Calculated properties

[DFT-r2SCAN] lithium lanthanum tetraphosphate (No. 15): mean Bader effective charge QB of Li = 0.91 e, mean Bader effective charge QB of La = 2.38 e, mean Bader effective charge QB of P = 3.88 e, mean Bader effective charge QB of O = -1.57 e
[r2SCAN+U] KFe(SO₅)(SO₄) (No. 11): mean Bader effective charge QB of K = 0.91 e, mean Bader effective charge QB of Fe = 2.01 e, mean Bader effective charge QB of S = 4.07 e, mean Bader effective charge QB of O = -1.23 e
[r2SCAN+U] CuCoCrO₄ (No. 91): mean Bader effective charge QB of Cu = 1.37 e, mean Bader effective charge QB of Co = 1.40 e, mean Bader effective charge QB of Cr = 1.90 e, mean Bader effective charge QB of O = -1.17 e
[DFT-r2SCAN] PdAu₃ (No. 59): mean Bader effective charge QB of Pd = 0.10 e, mean Bader effective charge QB of Au = -0.03 e
[DFT-r2SCAN] Sc₄SnC₂S (No. 187): mean Bader effective charge QB of Sc = 1.71 e, mean Bader effective charge QB of Sn = -1.05 e, mean Bader effective charge QB of C = -2.21 e, mean Bader effective charge QB of S = -1.39 e
[r2SCAN+rVV10] CsNiPaSe₃ (No. 11): mean Bader effective charge QB of Cs = 0.79 e, mean Bader effective charge QB of Ni = 0.16 e, mean Bader effective charge QB of Pa = 2.02 e, mean Bader effective charge QB of Se = -0.99 e
[r2SCAN+rVV10] Na3Tl3SnCl8 (R-3m): mean Bader effective charge QB of Na = 0.88 e, mean Bader effective charge QB of Tl = 0.73 e, mean Bader effective charge QB of Sn = 1.31 e, mean Bader effective charge QB of Cl = -0.77 e
[DFT-r2SCAN] Pd₄Pt₃Zn (No. 12): mean Bader effective charge QB of Pd = 0.02 e, mean Bader effective charge QB of Pt = -0.23 e, mean Bader effective charge QB of Zn = 0.64 e